According to PBEsol, tetragonal CuPdPtHf (I-4m2, no. 119) (remark: without LO-TO splitting) has a maximum zone-center phonon frequency (no LO-TO splitting) of 187 1/cm.